Computed values

TiCoNiZn (F222, orthorhombic) was studied in DFT (r2SCAN), where its theoretical energy gap equals 0.00 eV.
Mo$_{4}$SiGe (I422, tetragonal) was studied in DFT (r2SCAN), where its theoretical energy gap equals 0.00 eV.
Sr2PdZn (R3m) was studied in hybrid DFT (HSE06), where its theoretical energy gap equals 0.00 eV.
aluminum monotelluride (AlTe) (Fm-3m, cubic) (under uniaxial strain of +1.5% in the [001] direction, other dimensions fixed) was studied in SCAN, where its theoretical energy gap equals 0.00 eV.
Pb$_{2}$SiGe$_{3}$ (Cm, monoclinic) was studied in r²SCAN+rVV10, where its theoretical energy gap equals 0.00 eV.
Within DFT-LDA, Rb$_{4}$Au$_{4}$Se$_{2}$TeS (Imm2, orthorhombic) (P = 2 GPa) is found to have a theoretical energy gap of 1.54 eV.
Rb$_{2}$KNbO$_{4}$ (I-42m, tetragonal) was studied in DFT (PBEsol), where its theoretical energy gap equals 3.30 eV.
Within hybrid DFT (HSE06), NbRuAs (F-43m, cubic) is found to have a theoretical energy gap of 1.05 eV.
CaBi$_{2}$SnO$_{6}$ (R3, rhombohedral) (P = 6 GPa) was studied in DFT (PBEsol), where its theoretical energy gap equals 2.99 eV.
Within hybrid DFT (HSE06), YNi$_{3}$Cu$_{2}$ (P6/mmm, hexagonal) (biaxially strained by +1.5% in the (0001) plane) is found to have a theoretical energy gap of 0.00 eV.
Within hybrid DFT (HSE06), Hf$_{2}$NbN$_{2}$ (R3m, rhombohedral) is found to have a theoretical energy gap of 0.00 eV.
Within evGW0@r²SCAN, beta-Ga2O3 (C2/m) is found to have a theoretical energy gap of 4.72 eV. When it is measured, the band gap is 4.9 eV (monoclinic).
Ta$_{3}$W$_{2}$Mo (Cmm2, orthorhombic) was studied in DFT (PBEsol), where its theoretical energy gap equals 0.00 eV.
NaLa$_{2}$TaO$_{6}$ (P2$_{1}$/c, monoclinic) was studied in HISS, where its theoretical energy gap equals 6.48 eV.
Within M08-HX, cubic diamond (carbon) is found to have a theoretical energy gap of 7.85 eV. In experiments on it, the band gap is 5.4 eV (diamond, 300 K).
cubic Sr2Si (Fm-3m) was studied in hybrid DFT (HSE06), where its theoretical energy gap equals 0.78 eV.